{"formula": "hydroxylated (0001) slab of wurtzite ZnO (bridging OH: 5.6 nm⁻²)", "case": "I atom (bonded to Zn of the surface; accepting an H bond from O; one of 2 alike) of reacted SiH2I2 (split into SiH2 (on O) and 2 × I (on Zn)), surface concentration Γ = 0.92 nm⁻²", "xc": "r2SCAN ΔSCF on r2SCAN+rVV10 geometries", "remark": "not checked against measurements; the slab has an unscreened polarization field; other products may be lower", "I 3d5/2 binding energy minus that of I bonded to Si in gaseous SiH2I2 [eV]": -4.12, "initial-state contribution to the iodine 3d5/2 chemical shift from iodine bonded to silicon in SiH2I2 vapour [eV]": -2.63, "screening contribution to the I 3d5/2 binding energy shift with respect to I bound to Si in gaseous SiH2I2 [eV]": -1.49}
{"formula": "Ge(111) with a monolayer of H (one on each outermost Ge atom)", "case": "etch step (*Ge)Ge(OH)3 + HF(g) → *GeH + GeF(OH)3(g) (HF breaking the last Ge-Ge back bond), in-plane cell area of 1.25 nm²", "xc": "RPBE//r2SCAN+rVV10", "remark": "not checked against measurements", "pre-reaction adsorption energy (negative = favorable) [eV]": -0.33, "energy of reaction for infinitely separated reactants and products [eV]": -0.20, "energy of the adsorbed products relative to the separated reactants [eV]": 0.02, "desorption energy of the gas-phase product [eV]": -0.22}
{"formula": "interstitial O near the interface of amorphous ZrO2 on amorphous SiO2", "case": "0.8 Å into the amorphous ZrO2 from interface 1, bonded to 2 O at charge +2, bonded to 3 Zr at charge -2", "xc": "HSE06", "remark": "one site in one model; a metastable level; the defect moves or rebonds away from this site; not converged with the cell's size; its depth differs with its charge; this method missed its lab check; includes rebonding", "vertical charge transition level above the VBM of amorphous ZrO2 (charge -1 → -2) [eV]": 3.04, "lattice relaxation energy following the vertical -1 → -2 transition [eV]": 1.87, "vertical charge transition level above the VBM of amorphous ZrO2 (charge -2 → -1) [eV]": -0.05, "lattice relaxation energy following the vertical -2 → -1 transition [eV]": 1.22, "configuration coordinate displacement ΔQ for the -1/-2 transition [amu^½ Å]": 6.3}
{"formula": "HfSiO4 (hafnium silicate)", "sg": "I4_1/amd, tetragonal", "case": "Va_O-Va_O complex, charge state -2", "xc": "r2SCAN", "remark": "the vacancy's electrons may be shared out unevenly", "mean Bader charge on 2 O atoms at 3.1 Å from the defect centre [e]": -1.48, "Bader effective charge of an individual O atom at a distance of 3.3 Å from the defect center [e]": -1.50, "mean Bader charge on 3 O atoms at 3.5 Å from the defect centre [e]": -1.49, "Bader effective charge of an individual Hf atom at a distance of 3.5 Å from the defect center [e]": 2.45, "Bader effective charge of an individual O atom at a distance of 3.7 Å from the defect center [e]": -1.45, "Bader effective charge of an individual O atom at a distance of 4.1 Å from the defect center [e]": -1.49}
{"formula": "an extra Sr atom in amorphous SiBCN with 8% H", "case": "mean over cells' lowest sites", "xc": "HSE06 on r2SCAN geometries", "remark": "not checked against measurements; the glass is a bond-switching model; the guest binds to a flaw of the glass in some cells; a charge between them is left out, as it didn't stay on the guest", "transition level (0/2+) above E_v [eV]": 1.18}
{"formula": "antipolar Pbca phase of Hf0.5Zr0.5O2 with Ga and P substituted on 6.25% and 6.25% of the cation sites, respectively", "case": "cell and ions relaxed to zero stress, single Hf14Zr14Ga2P2O64 SQS cell", "xc": "HSE06 on r2SCAN+rVV10 geometries", "remark": "not checked against measurements", "ΔE vs. Pca2_1 [meV per formula unit]": 38.7}
{"formula": "Al(111) (clean surface)", "case": "adsorbed product of the step BH3 → BH2* + H*, surface concentration Γ = 0.91 nm⁻²", "xc": "r2SCAN on r2SCAN+rVV10 geometries", "remark": "the product may have lower forms", "adsorbate-modified work function [eV]": 4.16}
{"formula": "(001)-oriented monoclinic HfO2 after surface hydroxylation (7.6 × 10¹⁴ OH/cm² in bridging sites)", "case": "Hf atom (bonded to 4 Cl, and to 3 O of the surface) of intact adsorbed HfCl4, surface concentration Γ = 0.95 nm⁻²", "xc": "r2SCAN on r2SCAN+rVV10 geometries", "remark": "partly dissociated, with a bond stretched by over 18%", "net Bader charge of the hafnium atom in the ground state [e]": 2.50, "final-state partial charge on Hf from Bader analysis, including the charge of the core hole [e]": 2.53, "increase in the adsorbate's Bader electron population with the core hole (an overestimate of the charge transfer)": 0.36}